Computed values

compound, space group, system, theory, remark, result
"p(2×2)-O/Ir(111) (0.25 ML, fcc hollow)", -, "C atom (bonded to H and 2 C, and to Ir of the surface; C-C 1.49 to 1.54 Å, C-surface Ir 2.10 Å) of intact adsorbed pyrrole, surface coverage 0.98 nm⁻²", RPBE ΔSCF on r²SCAN+rVV10 geometries, "its lab check passed, but had no case like this; a bond of the surface opens", "C 1s binding energy (referenced to the Fermi level, calibrated to one measured line) 283.72 eV"
the gas-phase reaction Al(CH2CHCH2)Cl2 → Al(CH2CHCH2)Cl + Cl, -, -, RPBE//PBE0-D3(BJ), not checked against measurements, enthalpy of reaction at 298 K 433.2 kJ/mol
gas-phase dissociation CF3OO⁺ (in loosely held pieces) → CF3 + O2⁺, -, parent molecule: trifluoromethylperoxyl radical, ωB97M-V//ωB97X-D3(BJ), not checked against measurements, ΔE of dissociation at 0 K 3.55 eV
"SiMe3(OH) adsorbed on hydroxylated anatase TiO2(001), with 4.7 terminal OH per nm²", -, "undissociated, 0.78 molecules/nm²", r²SCAN+rVV10, the real surface's reconstruction is left out, "O-H(surf)···O hydrogen bond length (shortest, H···O) 1.54 Å; largest change in O-H bond length on adsorption 0.021 Å; largest change in Si-O bond length on adsorption 0.017 Å"
amorphous InGaZnO4 of low density (4.75 g/cm³), -, "Ga atom (bonded to 4 O; 3.93 Å from the defect) at an O vacancy holding two H (charge 0; as two H on metals; the missing O was bonded to 1 In, 1 Ga and 1 Zn; nearest metals Ga at 2.0 Å, Zn at 2.2 Å, In at 2.2 Å, Ga at 3.0 Å and Zn at 3.7 Å)", HSE06 on r²SCAN geometries, such values missed their lab check; a learned potential made the glass, C_Q(⁷¹Ga) 28.3 MHz
alpha-quartz silica, No. 154, "F_i–C_O complex, charge +1, C1 symmetry, local vibrational mode: the highest of 2, mainly a stretch of F-C", r²SCAN, "its lab check passed, but had no case like this", ¹²C→¹³C isotope shift of the harmonic frequency for the defect's C atom -31.7 1/cm
IrSn2, No. 225, after r2SCAN structural relaxation, r²SCAN with spin–orbit coupling + Boltzmann transport with a constant mean free path, the same calculation in r2SCAN missed its lab check, ordinary low-field Hall coefficient RH at 295 K (negative for electrons) 2.58 ×10⁻¹⁰ m³/C
Si2N2O, Cmc21, "B on Si's site, charge 0, spin 1/2, about C1 symmetry, nucleus: N with 1 B at 1.56 Å and 2 Si at 1.72 Å, 2.6 Å from the atom with the most spin", HSE06, -, ¹⁴N HFC principal value Aii (lowest in magnitude) -1.02 MHz; intermediate-magnitude principal value of the ¹⁴N hyperfine tensor -1.34 MHz; principal ¹⁴N hyperfine coupling constant of largest magnitude 6.57 MHz; core-polarization contribution to the ¹⁴N isotropic hyperfine coupling constant -2.53 MHz